Calculated properties

* reaction AlCl₂* + CuI* → AlCl₂I* + Cu* on Al/Cu-terminated η2-CuAl(001) (axes b < c < a): rev-vdW-DF2 (remark: the saddle is only one stage's, and another may be higher; DFT didn't follow the whole path) Cu-I distance in the transition state (breaking bond) 3.75 Å, Al-I distance in the transition state (forming bond) 2.69 Å, magnitude of the transition state's imaginary frequency (rigid slab) 28 cm-1, net Bader charge on the adsorbate in the transition state -1.57 e, zero-point correction to the forward barrier 0.00 eV